At the mBEEF level, Nb4Ga3 (P6/mmm) shows a volume of 16 Å³ per atom.

According to PET-OMat-S (machine-learned potential), RuAlTi<sub>2</sub>N<sub>4</sub> (P-6m2) has a volume of 10 Å³ per atom.